{"compound": "thallium bismuth disulfide", "space_group": "R3m", "system": "with the lattice vectors of TlBiSe2", "method": "HSE", "calculated minimum vertical band gap [eV]": 1.583, "measured": "unstrained TlBiS2 (R-3m): band gap 0.4 eV"}
{"compound": "Lu7InO12", "space_group": "Pm", "system": "with the lattice vectors of Sc7InO12", "method": "GGA-PBEsol", "calculated minimum vertical band gap [eV]": 2.676}
{"compound": "Rb3Br2Cl", "space_group": "Cmcm", "method": "DD-r²SCANH", "calculated minimum vertical band gap [eV]": 7.667}
{"compound": "TeSe2", "space_group": "C2", "method": "LDA", "calculated minimum vertical band gap [eV]": 0.995}
{"compound": "ordered PbHg0.5Zn0.5S2", "space_group": "P3m1", "method": "AM05", "calculated minimum vertical band gap [eV]": 1.161}
{"compound": "MgPb2SnTe4", "space_group": "C2/m", "method": "GGA-PBEsol", "calculated minimum vertical band gap [eV]": 0.600}
{"compound": "K3OBr", "space_group": "Pm-3m", "method": "HSE06@PBE", "calculated minimum vertical band gap [eV]": 2.417}
{"compound": "BAl3AsSb3", "space_group": "R3m", "method": "TASK", "calculated minimum vertical band gap [eV]": 0.252}